Computed values

AlN(10$\bar{1}$0) (P6$_3$mc)/RbErS$_2$(10$\bar{1}$1) (R$\bar{3}$m) interface by r²SCAN+rVV10 with HSE06 band edges (remark: 4f levels left out) → valence band offset E$_v$(film) − E$_v$(substrate) -0.87 eV, conduction band offset E$_c$(film) − E$_c$(substrate) 1.61 eV
Ibam SiSe2(110) on Immm Na2PtO2(011) by r²SCAN+rVV10 with HSE06 band edges → valence band offset E$_v$(film) − E$_v$(substrate) -1.63 eV, conduction band offset E$_c$(film) − E$_c$(substrate) -2.16 eV
KBiS$_2$(11$\bar{2}$0) (R$\bar{3}$m)/MgTe(10$\bar{1}$0) (P6$_3$mc) interface by r²SCAN+rVV10 with HSE06 band edges → valence band offset E$_v$(film) − E$_v$(substrate) -0.28 eV
LaScO$_3$(001) (Pnma)/BaSnO$_3$(110) (Pm$\bar{3}$m) interface by r²SCAN+rVV10 (remark: this method missed its lab check) → valence band offset E$_v$(film) − E$_v$(substrate) 0.33 eV
AlInP2(100) [P-4m2] [zincblende (110)]/K2PtCl6(110) [Fm-3m] stack by r²SCAN+rVV10 with HSE06 band edges → valence band offset E$_v$(film) − E$_v$(substrate) 1.63 eV, conduction band offset E$_c$(film) − E$_c$(substrate) 0.89 eV
InGaAs$_2$(001) (P$\bar{4}$m2) [zincblende (100)]/CuAlTe$_2$(001) (I$\bar{4}$2d) interface, lattice match 4 by r²SCAN+rVV10 with dielectric-dependent hybrid r²SCAN band edges (remark: not checked against measurements) → valence band offset E$_v$(film) − E$_v$(substrate) -0.24 eV, conduction band offset E$_c$(film) − E$_c$(substrate) -1.89 eV
Ge(110) (Fd$\bar{3}$m)/ScAlO$_3$(100) (Pnma) interface by r²SCAN+rVV10 with HSE06 band edges → valence band offset E$_v$(film) − E$_v$(substrate) 4.27 eV, conduction band offset E$_c$(film) − E$_c$(substrate) -1.59 eV
Rb$_2$S(111) (Fm$\bar{3}$m)/BaTiO$_3$(100) (Amm2) interface by r²SCAN+rVV10 with HSE06 band edges → valence band offset E$_v$(film) − E$_v$(substrate) 1.49 eV, conduction band offset E$_c$(film) − E$_c$(substrate) 0.93 eV
YSF(0001) (P6$_3$/mmc)/TiS$_2$(0001) (P$\bar{3}$m1) interface by r²SCAN+rVV10 with HSE06 band edges → valence band offset E$_v$(film) − E$_v$(substrate) -0.16 eV, conduction band offset E$_c$(film) − E$_c$(substrate) 2.76 eV
GaSb(100) (F$\bar{4}$3m)/ZnSnSb$_2$(100) (I$\bar{4}$2d) interface, lattice match 3 by r²SCAN+rVV10 with HSE06 band edges (remark: not checked against measurements) → valence band offset E$_v$(film) − E$_v$(substrate) -0.10 eV, conduction band offset E$_c$(film) − E$_c$(substrate) 0.15 eV
PbSe(110) (Fm$\bar{3}$m)/RbErS$_2$(10$\bar{1}$4) (R$\bar{3}$m) interface by r²SCAN+rVV10 with HSE06 band edges (remark: 4f levels left out) → valence band offset E$_v$(film) − E$_v$(substrate) 1.32 eV
ZnGeAs$_2$(100) (I$\bar{4}$2d)/MgSiAs$_2$(100) (I$\bar{4}$2d) interface, lattice match 3 by r²SCAN+rVV10 with dielectric-dependent hybrid r²SCAN band edges (remark: not checked against measurements) → valence band offset E$_v$(film) − E$_v$(substrate) 0.77 eV, conduction band offset E$_c$(film) − E$_c$(substrate) -0.22 eV
Pnma InSbS3(001) on R-3m NaHF2(11-20) by r²SCAN+rVV10 with HSE06 band edges → valence band offset E$_v$(film) − E$_v$(substrate) 3.43 eV, conduction band offset E$_c$(film) − E$_c$(substrate) -3.83 eV
CuAlTe$_2$(110) (I$\bar{4}$2d)/CuInSe$_2$(110) (I$\bar{4}$2d) interface, lattice match 3 by r²SCAN+rVV10 (remark: this method missed its lab check) → valence band offset E$_v$(film) − E$_v$(substrate) 0.11 eV, conduction band offset E$_c$(film) − E$_c$(substrate) 1.66 eV
ZnO(0001)A (P6$_3$mc)/AgScSe$_2$(10$\bar{1}$0) (P$\bar{3}$m1) interface by r²SCAN+rVV10 with HSE06 band edges → valence band offset E$_v$(film) − E$_v$(substrate) -1.91 eV, conduction band offset E$_c$(film) − E$_c$(substrate) -0.74 eV
RbTbS$_2$(10$\bar{1}$4) (R$\bar{3}$m)/ZnAs$_2$(010) (P2$_1$/c) interface by r²SCAN+rVV10 with HSE06 band edges (remark: 4f levels left out) → valence band offset E$_v$(film) − E$_v$(substrate) -0.03 eV, conduction band offset E$_c$(film) − E$_c$(substrate) 2.22 eV
CuI(11$\bar{2}$0) (P6$_3$mc)/NbO$_2$(101) (I4$_1$/a) interface by r²SCAN+rVV10 with HSE06 band edges → valence band offset E$_v$(film) − E$_v$(substrate) -0.76 eV, conduction band offset E$_c$(film) − E$_c$(substrate) 0.31 eV
Bi$_2$GeTe$_4$(0001) (R$\bar{3}$m)/SrTiO$_3$(110) (Pm$\bar{3}$m) interface by r²SCAN+rVV10 with HSE06 band edges → valence band offset E$_v$(film) − E$_v$(substrate) 1.99 eV
MoSe$_2$(0001) (P6$_3$/mmc)/InP(110) (F$\bar{4}$3m) interface by r²SCAN+rVV10 with HSE06 band edges → valence band offset E$_v$(film) − E$_v$(substrate) 0.10 eV, conduction band offset E$_c$(film) − E$_c$(substrate) 0.12 eV
Tl2PtCl6(111) [Fm-3m]/InSe(0001) [P-6m2] stack by r²SCAN+rVV10 with HSE06 band edges → valence band offset E$_v$(film) − E$_v$(substrate) -1.66 eV, conduction band offset E$_c$(film) − E$_c$(substrate) -0.20 eV
Fm-3m MgO(100) on C2/c Ba2ZnO3(001) by r²SCAN+rVV10 with HSE06 band edges → valence band offset E$_v$(film) − E$_v$(substrate) -0.20 eV, conduction band offset E$_c$(film) − E$_c$(substrate) 2.03 eV
HfS$_2$(0001) (P$\bar{3}$m1)/AlSb(110) (F$\bar{4}$3m) interface by r²SCAN+rVV10 with HSE06 band edges → valence band offset E$_v$(film) − E$_v$(substrate) -1.46 eV, conduction band offset E$_c$(film) − E$_c$(substrate) -1.16 eV
F-43m CdS(110) on I-42d CdSnAs2(110) by r²SCAN+rVV10 with dielectric-dependent hybrid r²SCAN band edges (remark: not checked against measurements) → valence band offset E$_v$(film) − E$_v$(substrate) -1.59 eV, conduction band offset E$_c$(film) − E$_c$(substrate) 0.83 eV
P-421m BaS3(100) on C2/m AlNbO4(001) by r²SCAN+rVV10 with HSE06 band edges → valence band offset E$_v$(film) − E$_v$(substrate) 2.91 eV, conduction band offset E$_c$(film) − E$_c$(substrate) 0.24 eV